Computed values

With optB88-vdW//rev-vdW-DF2, we obtain for Pt(CH3)2(CO)2_ad → Pt(CH2)(CH3)(CO)2_ad + H_ad on PtSi (011) (Si-terminated, axes b < a < c) (remark: the same calculation in rev-vdW-DF2 missed its lab check; the barrier may be too low, as DFT didn't follow the whole path; it probably has a faster way to split) an activation energy from the adsorbed reactant of 0.75 eV and an ETS relative to the gas-phase reactant of -0.68 eV.
Calculations on the gas-phase dissociative ionization e⁻ + Mo(MeCp)(CO) → Mo(MeCp) + CO⁺ + 2 e⁻ with PBE0-D3(BJ)//ωB97X-D3(BJ) (remark: not checked against measurements; a ground state's spin is unsure) yield an Eth (thermochemical, 0 K) of 16.40 eV.